Computed values

According to GAM, neutral antisite Se on the Si sublattice ($\mathrm{Se_{Si}}$) in ThSiSe (I4/mmm, no. 139) (30-atom cell, μ$_{i}$ = μ$_{i}$(pure element)) (remark: doubtful: it includes the strain energy of another functional's geometry) has a formation energy E$_{f}$ of -1.8 eV.
At the r2SCAN+SOC level, Ta2TiC3 (Pmmm) shows a density of states N(E) averaged over approximately E$_{F}$ ± 0.4 eV of 0.302 states/eV per atom.
According to GGA-PBEsol, Cu$_{3}$Sc$_{2}$InO$_{6}$ (C2/m, no. 12) has an ε(0) of 12.
Experiment gives undoped SrBi2O6 (PbSb2O6 type, P-31m) a band gap of 1.93 eV. At the HSE level, a neutral Li interstitial ($\mathrm{Li_{i}}$) in SrBi$_{2}$O$_{6}$ (P6$_{3}$/mcm, no. 193) (36 atoms per supercell) (remark: doubtful: the k-mesh, or the interpolation on it, may be too coarse) shows a calculated max. energy gap near E$_{F}$ of 1.252 eV.
At the HSE level, the (110) surface of Ba3Rh (Cmcm) (12.2 Å film) shows a calculated bandgap energy of 0.0 eV.
At the HSE level, Rb2RuI6 (Fm-3m) (remark: doubtful: the run may have ended in a false, metastable or unconverged electronic or spin state) shows an effective mass of electrons of 1.45 m0.
According to r²SCAN, Ge replacing Si ($\mathrm{Ge_{Si}}$) (site 1 of 2) in Ba$_{2}$NiSi$_{3}$ (P$\bar{6}$2m, no. 189) (1 out of 18) has a density of states N(E) averaged over approximately E$_{F}$ ± 0.4 eV of 0.344 states/eV per atom.
According to HSE06+D3(BJ), I replacing S ($\mathrm{I_{S}}$) (site 2 of 3) in Sb$_{4}$S$_{3}$SeTe$_{2}$ (R3m, no. 160) (dopant: I, 4.76%) has a calculated max. energy gap near E$_{F}$ of 0.734 eV and a calculated energy gap between occupied and unoccupied states of 0.000 eV.
According to r2SCAN+rVV10, the PtNi$_{2}$Si$_{3}$ (11$\bar{2}$0) surface (R3m, no. 160) (t$_{film}$ = 7.4 Å) (remark: doubtful: the cells may differ in a second way, such as a distortion that only some of them made, so their differences needn't come from the stated change) has a work function of 4.9 eV.
According to SevenNet-l3i5 (machine-learned potential), MnCoPd$_{2}$Ni$_{8}$ (P$\bar{1}$, no. 2) has a formation energy of 0.0 eV atom⁻¹.
At the r²SCAN level, neutral antisite Cu on the Sr sublattice ($\mathrm{Cu_{Sr}}$) in SrCu$_{3}$O$_{4}$ (P4/mmm, no. 123) (32 atoms per supercell) shows an average nearest-neighbor outward relaxation at the defect site of -0.026 Å and a maximum host-atom displacement of 0.265 Å.
According to r²SCAN, BaIrRh$_{2}$In$_{4}$ (R$\bar{3}$m, no. 166) has a formation energy of -0.4 eV atom⁻¹.